Rb3(CO3)F (R-3c, #167)
functional: r2SCAN
Fröhlich polaron constant α of conduction electrons: 4.59
Eb (electron polaron): 157 meV
conduction-band polaron mass: 1.7 m_0
hole Fröhlich coupling constant: 15.9
mean polar LO phonon energy: 32 meV

CaAs2O6 (P63/mcm, #193)
functional: r2SCAN
Fröhlich polaron constant α of conduction electrons: 1.93
Eb (electron polaron): 146 meV
conduction-band polaron mass: 0.74 m_0
hole Fröhlich coupling constant: 5.73
mean polar LO phonon energy: 74 meV